First-principles data

WNb2TaSe8 (Pmm2) / rev-vdW-DF2 / formation enthalpy: -0.8 eV/atom
CoRu6Si7 (P4/mmm) / HSE / formation enthalpy: -0.7 eV/atom